* monoclinic ZrO2 (P21/c), (001) surface, 8.0 Å film: HSE06@PBE ionization energy 8.36 eV
* AlBN2 (P3m1, trigonal), (11-20) face, 5.7 Å thick film: PBEsol+D3(BJ) ionization energy 5.13 eV